Computed values

Y₂Ir₂Ge (yttrium iridium germanide) [Immm, orthorhombic], (112) slab
functional: DFT-r2SCAN
E_vac − EF: 3.60 eV

Hf₅Ge₃ (hafnium germanide) [P6₃/mcm, hexagonal], (0001) slab
functional: DFT-r2SCAN
E_vac − EF: 3.45 eV

Y₃Au intermetallic [Pnma, orthorhombic], (301) slab
functional: DFT-r2SCAN
E_vac − EF: 3.21 eV

Mn₅Co₆Al intermetallic [Cmmm, orthorhombic], (110) slab
functional: DFT-r2SCAN
E_vac − EF: 4.17 eV

HoPt5Si [P4/mmm], (001) surface
functional: DFT-r2SCAN
E_vac − EF: 5.15 eV

MnFeGa₂ intermetallic [P4/mmm, tetragonal], (103) slab
functional: DFT-r2SCAN
E_vac − EF: 4.41 eV

AgSn₂Te₃ (silver tin telluride) [Immm, orthorhombic], (010) slab
functional: DFT-r2SCAN
E_vac − EF: 4.56 eV

MnSn₄ intermetallic [I4/mmm, tetragonal], (116) slab
functional: r2SCAN+rVV10
E_vac − EF: 4.24 eV

(112̄1) NbTh₂B₆C₃ surface [P6/mmm, hexagonal]
functional: DFT-PBEsol
E_vac − EF: 3.78 eV

Fe₂₁Al₂B₆ (iron aluminum boride) [Fm3̄m, cubic], (111) slab
functional: DFT-r2SCAN
E_vac − EF: 4.08 eV

Nb4FeP [P4/nbm], (001) surface
functional: DFT-r2SCAN
E_vac − EF: 4.22 eV

Fe₂TcAl intermetallic [Fm3̄m, cubic], (331) slab
functional: DFT-r2SCAN
E_vac − EF: 4.47 eV

TiTa₅C₆ (titanium tantalum carbide) [C2/m, monoclinic], (131) slab
functional: DFT-r2SCAN
E_vac − EF: 3.53 eV

LiFe₃Ni₁₂ intermetallic [P4/mmm, tetragonal], (114) slab
functional: DFT-r2SCAN
E_vac − EF: 4.79 eV

Ti3NbAl2 [P-3m1], (02-21) surface
functional: DFT-r2SCAN
E_vac − EF: 3.74 eV

Ba3PdIn2 [Pnma], (102) surface
functional: DFT-r2SCAN
E_vac − EF: 2.49 eV